crystal; symmetry; system; theory; result; experimental value
tetragonal YAcNb₂O₈; I-4, tetragonal; -; r²SCAN; formation energy -3.41 eV/atom; -
LaCrSe3; Pnma; -; HSE06; computed band gap 0.60 eV; -
orthorhombic CsNaSrI₄; Imma, orthorhombic; -; r²SCAN; volume 51.9 Å³/atom; -
Th(PO4)F; P21/c; -; r²SCAN; computed least direct gap 5.04 eV; -
U4Co7Si6; Im-3m; -; r²SCAN; "largest atomic moment 1.98 μB; magnetisation 0.46 T; size of the spin polarisation at Fermi level 75 %; lead of parallel spins over the best other order 26 meV per magnetic atom"; -
CsScHfO4; P-1; -; r²SCAN; "density 5.57 g/cm³; energy above competing phases -7 meV/atom; cohesive energy 6.56 eV/atom"; -
AgMg2AlS4; Pmn21; -; r²SCAN; net magnetic moment 0.00 μB/atom; -
monoclinic Cs₂SiTe₃; C2/m, monoclinic; -; r²SCAN; computed band gap 1.38 eV; -
monoclinic Ca₂SbTeI₅; C2/m, monoclinic; -; r²SCAN+rVV10; computed band gap 1.57 eV; -
rhombohedral HgHfF₆; R-3, rhombohedral; -; r²SCAN+rVV10; formation energy -3.12 eV/atom; -
trigonal U₉C₃P₂S₄; P-3m1, trigonal; -; r²SCAN; formation energy -1.15 eV/atom; -
rhombohedral Ba₂LaBiO₆; R-3, rhombohedral; -; HSE06+D3; computed band gap 3.94 eV; Ba2LaBiO6 (phase not stated): optical gap = 1.77 eV (powder, square-root (indirect-type) extrapolation, diffuse reflectance)
CrV2O5; Cmc21; -; r²SCAN+U; density 4.41 g/cm³; -
KFe2O4; P-1; -; r²SCAN+U+rVV10; "largest atomic moment 3.94 μB; magnetisation 0.00 T; lead of parallel spins over the best other order -63 meV per magnetic atom"; -
tetragonal potassium tetrachloromanganate(II); I4/mmm, tetragonal; -; r²SCAN+U; "density 2.32 g/cm³; energy above competing phases 13 meV/atom"; -
triclinic TlInGe₂Se₆; P1, triclinic; -; r²SCAN+rVV10; "density 5.57 g/cm³; energy above competing phases -13 meV/atom; cohesive energy 3.39 eV/atom"; -
TlBiCd2O6; R3; -; r²SCAN; "density 8.74 g/cm³; energy above competing phases -27 meV/atom; cohesive energy 3.41 eV/atom"; -
orthorhombic LaRhSn; Pnma, orthorhombic; -; r²SCAN; net magnetic moment 0.00 μB/atom; -
orthorhombic Zr₃C₂; Fddd, orthorhombic; -; r²SCAN; "density 6.28 g/cm³; cohesive energy 7.35 eV/atom; states at Fermi level 0.29 per eV per atom"; -
rhombohedral NbW₈Cr; R3m, rhombohedral; -; r²SCAN; "density 17.10 g/cm³; energy above competing phases 56 meV/atom; cohesive energy 7.33 eV/atom; states at Fermi level 0.40 per eV per atom"; -
monoclinic FeTiCl₄; C2/m, monoclinic; -; r²SCAN+U+rVV10; volume 22.2 Å³/atom; -
orthorhombic LiCaAs; Pnma, orthorhombic; spin polarisation off; PBE; volume 20.8 Å³/atom; -
hexagonal Re₂RuB₂; P6₃/mmc, hexagonal; -; r²SCAN; formation energy -0.28 eV/atom; -
tetragonal BaRhSn; P4/nmm, tetragonal; -; r²SCAN; formation energy -0.64 eV/atom; -
rhombohedral Fe₃AsH; R-3m, rhombohedral; -; r²SCAN; formation energy 0.04 eV/atom; -
triclinic Ni₇In₂Si₈O₂₆; P1, triclinic; -; HSE06; "computed least direct gap 4.95 eV; density 4.83 g/cm³"; -
cubic KLiSiF₆; F-43m, cubic; -; PBE; "density 2.67 g/cm³; energy above competing phases 38 meV/atom; cohesive energy 4.65 eV/atom"; -
orthorhombic NaLiBeO₂; Pbcm, orthorhombic; -; r²SCAN+rVV10; volume 8.8 Å³/atom; -
cubic Os₂TaIn; Fm-3m, cubic; -; r²SCAN; bulk modulus 269 GPa; -
rhombohedral CuVCl₃; R-3c, rhombohedral; -; r²SCAN+U; density 3.65 g/cm³; -
orthorhombic Si₂N₃H₃F₂; Fdd2, orthorhombic; -; HSE06; computed least direct gap 6.39 eV; -
hexagonal disodium diselenide; P-62m, hexagonal; -; HSE06; "computed least direct gap 1.96 eV; density 3.22 g/cm³; energy above competing phases 12 meV/atom"; NaSe (Li2O2 type, P63/mmc): density = 3.35 g/cm³